ZnMo3O7 in R3 was studied in DFT (r2SCAN), where its ρ equals 6.24 g/cm^3, its signed distance to the hull of all other phases (positive above) equals 76 meV per atom and its crystal binding energy relative to isolated atoms equals 5.44 eV per atom.

Within DFT (r2SCAN), Li2Y2FeS5 in P3m1 is found to have an enthalpy of formation of -1.77 eV per atom.